compound	symmetry	system	theory	remark	result
fluorite-type CoSi$_{2}$	-	tin-for-cobalt substitution	PBEsol	not checked against measurements	diagonal component of the isotropic elastic dipole tensor, P$_{11}$ = P$_{22}$ = P$_{33}$ (positive for lattice expansion) 24.1 eV
lone Ru ad-atom on Zn(0001)	-	-	RPBE	the same calculation in r2SCAN+rVV10 missed its lab check on barriers; the adatom is partly embedded, or the surface buckles under it	surface migration energy by the hopping mechanism, easiest direction 0.917 eV
F monomer on bare AlN(10-10)	-	-	transition-state theory on r²SCAN+rVV10	this method missed its lab check on barriers; the prefactor is assumed, and may be tenfold off	adatom hop rate per path along the easy diffusion direction at 25 °C 1700 s⁻¹; adatom hop rate per path along the easy diffusion direction at 100 °C 190000 s⁻¹; adatom hop rate per path along the easy diffusion direction at 250 °C 4.2e+07 s⁻¹; adatom hop rate per path along the easy diffusion direction at 400 °C 8.4e+08 s⁻¹
a-SiO$_{2}$ with a surface OH coverage of 4.1 per nm²	-	reaction [C2H3O2]* + Mo(C6H6)2 → [C2H3O2]Mo(C6H6)* + C6H6 at a full inhibitor layer of acetic acid (bound by AcOH + OH* → C2H3O2* + H2O; 3.4 per nm²), 1.45 nm² surface unit cell	optB88-vdW//r²SCAN+rVV10	not checked against measurements; from a constrained structure, not a true saddle; one patch of a glass that a learned potential made; the slab has a lower form	energy barrier with respect to the adsorbed state 1.86 eV
Ru(0001), with a full layer of H in fcc hollows	-	C atom (in C11H24N3Zr, which has no bond to the surface; bonded to H, 2 C and Zr; one of 5 alike) of reacted ZrCp(NMe2)3 (turned into C11H24N3Zr (with H from the slab, with no bond to the surface)), coverage 0.99 per nm²	r²SCAN+rVV10	other products may be lower	d(C–H) 1.08 angstrom; internuclear distance of the carbon-carbon bond 1.42 angstrom; d(C–Zr) 2.51 angstrom; height above the topmost non-hydrogen atom of the adsorbate-free surface 5.3 angstrom
InGaZnO$_{4}$ with an amorphous structure	-	O atom (bonded to 3 In and 1 Ga; 2.42 Å from the defect) at interstitial H (charge -1; as H on metal; nearest metals In at 1.7 Å, Ga at 2.4 Å, In at 2.6 Å, In at 3.1 Å and In at 3.2 Å)	r²SCAN	not checked against measurements; a learned potential made the glass; usually not the lowest form at this charge; without the cell's charged background, about 0.2 eV higher per unit of positive charge; with the core hole its sign may differ	initial-state O 1s core-level binding energy shift relative to the O average in the defect-free film -0.12 eV; O 1s binding energy shift without final-state effects, relative to the same atom in the absence of the defect -0.13 eV
(0001) surface of β-Si$_{3}$N$_{4}$ covered with NH$_{2}$ (6.0 nm⁻²) and NH (6.0 nm⁻²)	-	reaction N-H* + SiH2Cl2 → N-SiHCl2* + H2 (first ligand exchange), 1.50 nm² surface cell	rev-vdW-DF2//r²SCAN+rVV10	not checked against measurements; other bonds change too	reaction energy from separated reactants to separated products -1.00 eV; reaction energy ΔE from non-interacting reactants to adsorbed products, desorption not included -1.07 eV; desorption energy E$_{des}$ of the gaseous product 0.07 eV
diamond cubic Si	Fd-3m	Sn on Si's site next to interstitial F, charge 0, spin 1/2, about Cs symmetry, nucleus: Sn with 1 F at 2.20 Å and 3 Si at 2.51 Å, part of the defect and with the most spin	PBEsol on HSE06 geometries	this charge is never the stable one; probably depends on the cell's size; the isotropic part lacks core polarization	¹¹⁹Sn isotropic hyperfine parameter -821 MHz; ¹¹⁹Sn dipolar hyperfine coupling T (A∥ = a$_{iso}$ + 2T) -104 MHz
anatase TiO2 with 1 Er for Ti and 1 interstitial H in 8 formula units	-	lowest arrangement found, stress-free, space group P1, the ideal anatase cell's axes a ≤ b	LDA	not checked against measurements; functionals disagree on whether it's polar; the cell is polar, so this may be a frozen ferroelectric's response; includes local shifts around the defects	ionic polarisation using formal charges 5.1 μC/cm2
freestanding (001)-oriented ZrO$_{2}$ thin film 12 cation layers thick, cut from the ferroelectric orthorhombic Pca2_1 phase	-	uncapped clean surfaces, c-axis polar, sides named for the polarization inherited from the bulk on cutting	r²SCAN+rVV10	this method missed its lab check; the film left that phase as it relaxed, and what it became depends on the search	relative change in interlayer spacing from the bulk value for cation layers 7 and 8 (layer 1 at the positive face of the polarisation) -8.5 %; relative change in interlayer spacing from the bulk value for cation layers 8 and 9 (layer 1 at the positive face of the polarisation) 11.9 %; relative change in interlayer spacing from the bulk value for cation layers 9 and 10 (layer 1 at the positive face of the polarisation) -8.8 %; relative change in interlayer spacing from the bulk value for cation layers 10 and 11 (layer 1 at the positive face of the polarisation) 12.1 %; relative change in interlayer spacing from the bulk value for cation layers 11 and 12 (layer 1 at the positive face of the polarisation) -10.5 %
Cu(111) (clean surface)	-	trimethylaluminium adsorbed on a full inhibitor layer of acetic acid (bound by AcOH → C2H3O2* + ½ H2; 6.7 per nm²), less one molecule per cell,, 1.48 nm² surface unit cell	rev-vdW-DF2//r²SCAN+rVV10	not checked against measurements; the inhibitors move aside, over an unknown barrier	ΔE$_{ads}$ for the molecularly adsorbed state (negative = stable) -0.82 eV
4H-SiC	P63mc	Ni on Si's site, 4H polytype, charge 0, spin 1, on the hexagonal site of Si, about Cs symmetry, nucleus: Si with 4 C at 1.88 to 1.89 Å, 3.1 Å from the atom with the most spin, mean of 2 alike	PBEsol on HSE06 geometries	-	atomic spin population (Voronoi partitioning) 0.016 electrons
bare wurtzite ZnO(10-10)	-	ordered monolayer of the phosphonic acid C7H9O3P (R-PO(OH)2 → RPO3H* + H*, R = benzyl, H* on a surface anion)	rev-vdW-DF2	this kind of calculation missed its lab check; at one density or more, protons moved, so the layer isn't quite the equation's product	SAM packing density with the lowest energy per adsorbate (2.39 vs 2.98 vs 3.98) 2.39 molecules/nm²
tantalum impurity at the Σ5 (310)[001] symmetric tilt boundary in fcc rhodium	-	occupying Rh lattice sites, 1.09 solutes per nm²	r²SCAN + Landauer transport	this method missed its lab check on pure metals' clean boundaries; may not be converged	additional specific resistance due to the solute 0.036 fΩ m²; areal resistance 0.560 fΩ m²; ⟨R⟩, average electron reflection probability 57.0 %; areal Landauer conductance 1.017 ×10¹⁵ S/m²
bare W(110)	-	N atom (in C2H6N; bonded to 2 C, and to 2 W of the surface) of the adsorbed product of the step SiMe3* → SiMe2* + Me* (earlier: SiMe3(NMe2) dissociates at its bond to NMe2), coverage 0.88 per nm²	RPBE ΔSCF on r²SCAN+rVV10 geometries	its lab check passed, but had no case like this; the product may have lower forms	N 1s BE (vs. E$_{F}$, one-point calibration to experiment) 398.68 eV
θ-TaN(0001), with a full layer of NH in the places of the next N	-	surface Ta atom (bonded to 6 N; 1.2 Å below the surface's top heavy atom; one of 12 alike)	r²SCAN ΔSCF on r²SCAN+rVV10 geometries	its lab check passed, but had no case like this; an idealized termination; the slab is probably too thin, so it may be 0.4 eV off	Ta 4f7/2 CLS relative to the substrate component -1.30 eV; Ta 4f7/2 initial-state shift vs. the substrate line -1.04 eV; final-state (screening) contribution to the Ta 4f7/2 binding energy shift from the substrate line -0.26 eV